With r²SCAN, we obtain for vanadyl arsenate (Cc, #9) (element: Li) a mean voltage of filling it with Li of 3.63 V and a capacity on filling it with Li of 126 mAh/g.